Simulation summary

1. tetragonal CaZn2MnF8 in #82: r2SCAN+U Mn quadrupolar coupling constant C_Q (absolute value) 0.172 MHz, highest Mn NQR frequency 0.052 MHz
2. CoCrO4·H2O in C2/c: r2SCAN+U Cr quadrupolar coupling constant C_Q (absolute value) 5.04 MHz, highest Cr NQR frequency 2.67 MHz, principal EFG component V_zz at the H site 3.25 ×10²¹ V/m², (V_xx − V_yy)/V_zz at the H site 0.09, H quadrupolar coupling constant C_Q (absolute value) 0.225 MHz, highest H NQR frequency 0.173 MHz
3. monoclinic Ca2MgScSe4 in #10: r²SCAN Sc quadrupolar coupling constant C_Q (absolute value) 3.29 MHz, highest Sc NQR frequency 0.677 MHz
4. tetragonal TiPd14In in #123: r²SCAN In quadrupolar coupling constant C_Q (absolute value) 10.2 MHz, highest In NQR frequency 1.69 MHz
5. tetragonal TaAuAl in #107: r²SCAN Al quadrupolar coupling constant C_Q (absolute value) 3.53 MHz, highest Al NQR frequency 1.06 MHz
6. tetragonal MgRuSi in #107: r²SCAN Ru quadrupolar coupling constant C_Q (absolute value) 20.9 MHz, highest Ru NQR frequency 6.27 MHz, principal EFG component V_zz at the Si site -0.07 ×10²¹ V/m², (V_xx − V_yy)/V_zz at the Si site 0.00
7. monoclinic SrPd7Sb2P2 in #12: r²SCAN Sb quadrupolar coupling constant C_Q (absolute value) 136 MHz, highest Sb NQR frequency 37.8 MHz, principal EFG component V_zz at the P site -1.84 ×10²¹ V/m², (V_xx − V_yy)/V_zz at the P site 0.02
8. orthorhombic MnCr2TeO8 in #65: r2SCAN+U Cr quadrupolar coupling constant C_Q (absolute value) 9.75 MHz, highest Cr NQR frequency 5.08 MHz, principal EFG component V_zz at the Te site -7.60 ×10²¹ V/m², (V_xx − V_yy)/V_zz at the Te site 0.75
9. monoclinic KHC5O4S2 in #14: r2SCAN+rVV10 H quadrupolar coupling constant C_Q (absolute value) 0.062 MHz, highest H NQR frequency 0.054 MHz
10. hexagonal Ba5Er2Al2ZrO13 in #194: r²SCAN Zr quadrupolar coupling constant C_Q (absolute value) 14.8 MHz, highest Zr NQR frequency 4.43 MHz
11. ZrTi4Ru in C2/m: r²SCAN Ru quadrupolar coupling constant C_Q (absolute value) 54.4 MHz, highest Ru NQR frequency 14.7 MHz
12. orthorhombic TiNiRhAu in #47: r²SCAN Ni quadrupolar coupling constant C_Q (absolute value) 12.0 MHz, highest Ni NQR frequency 6.34 MHz, principal EFG component V_zz at the Rh site -8.42 ×10²¹ V/m², (V_xx − V_yy)/V_zz at the Rh site 0.22